Simulation summary

Within r²SCAN molecular dynamics, the recoil ejection of Cl from the surface of Cl:Si$_{0.5}$Ge$_{0.5}$(100)-2×1 with one terminal Cl on each of the two atoms of every dimer (kick 50° from the outward normal at a random open azimuth to the Cl atom, which has 1 Cl-Ge bond to the surface and is outermost, 1.22 nm² cell at 0 K, one trajectory after a recoil of 5.251 eV) is found to have a greatest force pulling the Cl back of 2.22 eV/Å, a rise of the Cl at the greatest force of 0.54 Å, an angle of its flight from the normal (as the Cl comes clear) of 53 degrees, a kinetic energy of its lateral motion (as the Cl comes clear) of 0.63 eV, a kinetic energy of the slab (as the Cl comes clear) of 0.33 eV and a largest displacement in the slab (as the Cl comes clear) of 1.26 Å. The recoil ejection of Cl from the surface of initially bare TiN(100), then modified (N replaced by 3 Cl: 1.4 per nm²) (kick along the outward normal to the Cl atom, which has 1 Cl-Ti bond to the surface and is outermost, 0.71 nm² cell at 0 K, one trajectory after a recoil of 4.37 eV) was studied in r²SCAN molecular dynamics (remark: the fragment may still share charge with the slab where its flight was stopped), where its greatest force pulling the Cl back equals 2.06 eV/Å, its rise of the Cl at the greatest force equals 0.59 Å, its angle of its flight from the normal (as the Cl comes clear) equals 0 degrees, its kinetic energy of its lateral motion (as the Cl comes clear) equals 0.00 eV, its kinetic energy of the slab (as the Cl comes clear) equals 0.31 eV and its largest displacement in the slab (as the Cl comes clear) equals 0.20 Å. The recoil ejection of Cl from the surface of Si(111):H (1 H per top Si) after H → Cl exchange at 0.9 sites/nm² (outermost Cl atom with 1 Cl-Si bond to the surface, 4.894 eV recoil along the outward surface normal, 1.15 nm² cell, 0 K, single trajectory) was studied in r²SCAN molecular dynamics, where its greatest force pulling the Cl back equals 2.59 eV/Å, its rise of the Cl at the greatest force equals 0.51 Å, its angle of its flight from the normal (as the Cl comes clear) equals 0 degrees, its kinetic energy of its lateral motion (as the Cl comes clear) equals 0.00 eV, its kinetic energy of the slab (as the Cl comes clear) equals 0.18 eV and its largest displacement in the slab (as the Cl comes clear) equals 0.34 Å.